First-principles data

crystal & symmetry & method & conduction-band effective mass [m₀] \\
\hline
Ba2 H4 Pt1 & I4/mmm & DFT-HSE06 & 0.50 \\
Ge1 O4 Zr1 & I4̄m2 & DFT-PBEsol & 0.60 \\
K1 Na1 Se1 & P4/nmm & DFT-PBEsol & 0.24 \\
CsRb4ICl4 & Imm2 & r²SCAN+D3(BJ)-ATM & 0.41 \\
Li1 Na1 Te1 & F4̄3m & DFT-PBEsol & 0.23 \\
Na2AgNbO4 & I-42m & DFT-PBEsol & 0.64 \\
HgGaAlTeS2Se & P1 & r²SCAN+D3(BJ) & 0.19 \\
Ba1 Cl4 Cs2 & I4/mmm & PBEsol+D3(BJ) & 0.44 \\